| formula | symmetry | system | theory | remark | relative energy of the island with A-type edges with respect to the one with B-type edges [meV] | excess energy of the island bounded by A steps over that bounded by B steps, per atomic spacing of total edge length [meV] |
|---|---|---|---|---|---|---|
| Co (cobalt metal) | P6<sub>3</sub>/mmc, No. 194 | triangular Co islands of 6 atoms on the (0001) surface, unreconstructed, monolayer-high, unfaulted stacking, 6×6 supercell, one with A-type edges (square microfacets) and the other with B-type edges (triangular microfacets) | RPBE on rescaled PBEsol geometries | not checked against measurements; includes the corners and the periodic images | 249 | 24.0 |